Calculated properties

## O-terminated TiN(111) with 1 ML O on the sites of the next N layer and H on 1/3 of the O atoms, reaction O-[C6H11]* + Ru(EtCp)2 → O-Ru(EtCp)* + [C6H11]EtCp (Ru(EtCp)2 = bis(ethylcyclopentadienyl)ruthenium) at a full inhibitor layer of 3-hexyne (bound by hexyne + H* → C6H11*; 3.1 per nm²), 1.62 nm² cell, gas at 10 Pa
transition-state theory on r2SCAN+rVV10 results
remark: not checked against measurements; from a constrained structure, not a true saddle; other bonds change too; the final products' energy is unknown; with estimated vibrations
log10 of the net rate per site in s⁻¹, ignoring competing reactions (150 °C): -76.0
log10 of the net rate per site in s⁻¹, ignoring competing reactions (250 °C): -61.6
log10 of the net rate per site in s⁻¹, ignoring competing reactions (350 °C): -51.8